Calculated properties

Within r2SCAN+rVV10, a surface O atom (bonded to 3 Ti, and to Si of the adsorbate; 0.1 Å above the adsorbate-free surface's top heavy atom) beside the adsorbed product of the step O-H* + SiMe3(NMe2) → O-SiMe3* + HNMe2 on (111)-oriented TiN with O on every N site of the next growth layer and H attached to one of every three such O atoms (1.08 nm⁻² coverage) (remark: an idealized termination; the product may have lower forms) is found to have an oxygen–titanium bond length of 2.17 Å and an O–Si bond length to the adsorbate of 1.72 Å.